HSE06 hybrid DFT run on cubic SrTiO3 finished: calculated smallest direct gap = 3.695 eV; vs expt.: smallest direct gap 3.75 eV (cubic perovskite, Γ-Γ)
PBEsol+D3(BJ) run on KCuCl2 (I-42d, no. 122), +1.5% (001) biaxial strain, out-of-plane dimension fixed finished: calculated smallest direct gap = 0.953 eV
DD-RSH-CAM run on N2O (Pnma, no. 62), at 2 GPa finished: calculated smallest direct gap = 10.90 eV
HSEsol run on Ga3Al2AsSb4 (Imm2, no. 44), uniaxial strain ε = -0.75% along [010] finished: calculated smallest direct gap = 0.926 eV
MS2 run on KNaTeBr6 (P312, no. 149), uniaxial strain ε = -0.5% along [11-20] finished: calculated smallest direct gap = 2.767 eV
mTASK run on AgAlS2 (R-3m, no. 166), +1% (0001) biaxial strain finished: calculated smallest direct gap = 3.735 eV; vs expt.: unstrained AgAlS2 (chalcopyrite, I-42d): band gap 3.13 eV
DFT (PBEsol) run on Mg2CdZnSe4 (P-4m2, no. 115), +1% (110) biaxial strain finished: calculated smallest direct gap = 1.483 eV
rev-vdW-DF2 run on Sc2Se3 (R-3m) finished: calculated smallest direct gap = 1.751 eV; vs expt.: Sc2Se3 (Fddd): band gap 2.13 eV